Task: estimate the DFT-r2SCAN result for Bi3 Mn4 Sb1 [No. 187].
Answer: magnetic moment per atom 2.0 μB per atom